First-principles data

Q: What does r²SCAN+rVV10 give for tetragonal CdAl2SiAs4 in I-42m, #121 (remark: without LO-TO splitting)?
A: The highest-frequency Γ mode without LO–TO splitting is 404 cm^-1.

Task: estimate the r²SCAN+rVV10 result for monoclinic Mg(BF4)F in C2/c, #15 (remark: without LO-TO splitting).
Answer: highest-frequency Γ mode without LO–TO splitting 1112 cm^-1

Q: What does r2SCAN meta-GGA give for hexagonal CuSc3SiS7 in P63, #173 (remark: without LO-TO splitting)?
A: The highest-frequency Γ mode without LO–TO splitting is 534 cm^-1.

Task: estimate the r2SCAN meta-GGA result for MgAlSiN3 in Cc (remark: without LO-TO splitting).
Answer: highest-frequency Γ mode without LO–TO splitting 903 cm^-1

Q: What does r²SCAN+rVV10 give for MgBe2Cl6 in C2/m (remark: without LO-TO splitting)?
A: The highest-frequency Γ mode without LO–TO splitting is 625 cm^-1.

Task: estimate the r2SCAN meta-GGA result for tetragonal Li10Sc3TeBr17 in I-4c2, #120 (remark: without LO-TO splitting).
Answer: highest-frequency Γ mode without LO–TO splitting 345 cm^-1

Q: What does r2SCAN meta-GGA give for orthorhombic Na4Al3Si3O12(NO3) in Ccc2, #37 (remark: without LO-TO splitting)?
A: The highest-frequency Γ mode without LO–TO splitting is 1414 cm^-1.

Task: estimate the HSE06+D3 result for rhombohedral PTeI in R3m, #160 (remark: without LO-TO splitting).
Answer: highest-frequency Γ mode without LO–TO splitting 340 cm^-1